First-principles data

LDA gives Mg2Se4TeZn3 in Imm2 an electron effective mass m* of 0.13 m₀.